First-principles data

Calculations on Zr2TaNbO8F2 (P2) (+0.75% biaxial strain in the (001) plane) with PBEsol yield a total energy per atom referenced to zero strain of 1.450 meV per atom and a direction-averaged in-plane stress σip (positive for tension) of 2.325 GPa.
Calculations on In2Ga3As4Sb (R3m) (+1% (0001) biaxial strain) with SG4 yield a mean atomic volume of 26.3 Å³/atom.
Calculations on ZnCd3Sb4P4 (P1) with SG4 yield a ΔEf of 0.02 eV/atom.
Calculations on TiPt3 (I4/mmm) with HSE06 yield a lowest optical-branch frequency at the BZ center (negative for an imaginary mode) of 103.3 cm-1.
Calculations on LaYSc2Au4Si4 (C2/m) with PET-OMAD-S (machine-learned potential) yield a mean atomic volume of 19.3 Å³/atom.
With LAK, we obtain for K4ZnNiSe4 (potassium zinc nickel selenide) (C2/m) (remark: doubtful: it includes the strain energy of another functional's geometry) a ΔEf of -0.99 eV/atom.
With PET-OMAD-S (machine-learned potential), we obtain for InGa2Al3P6 (indium gallium aluminum phosphide) (P-4m2) (at a pressure of 0.5 GPa) a mean atomic volume of 21.0 Å³/atom.
With PBE0+SOC, we obtain for RbMgTlF4 (I4mm) (+1.2% biaxial strain in the (001) plane) a calculated bandgap of 5.88 eV.
With PBEsol, we obtain for MgLa2O4 (magnesium lanthanum oxide) (Imma) a GH of 45.61 GPa, an E_Hill of 117.8 GPa, a Poisson's ratio (Voigt–Reuss–Hill average) of 0.291, a longitudinal acoustic velocity (polycrystalline average) of 5.260 km s⁻¹ and an isotropic aggregate VS of 2.855 km s⁻¹.
With PBEsol+SOC, we obtain for MnNiIrPt intermetallic (Pmmm) a magnetic moment per atom of 0.89 μB per atom.
Calculations on NbCoPb intermetallic (F-43m) (with the lattice vectors of NbIrPb) with PBEsol (remark: without LO-TO splitting) yield a highest phonon wavenumber at q = 0 (without LO–TO splitting) of 182 cm-1.
Calculations on Ag2CdGeSe2Te2 (C2) with r²SCAN yield a mean atomic volume of 29.2 Å³/atom.
With r²SCAN, we obtain for In2GaAlN4 (indium gallium aluminum nitride) (P-42m) (-1% (001) biaxial strain) a strain perpendicular to the (001) plane of 1.157 %.
Calculations on In2CH2 (P-3m1) with r²SCAN yield a lowest optical-branch frequency at the BZ center (negative for an imaginary mode) of 106.1 cm-1.
With r²SCAN, we obtain for Li4Mg3ZnAs4 (lithium magnesium zinc arsenide) (P-43m) a mean atomic volume of 18.9 Å³/atom.
Calculations on PbGeSe2 (P4/nmm) (with the lattice vectors of PbSnSe2) with HSE06 yield a calculated bandgap of 0.86 eV.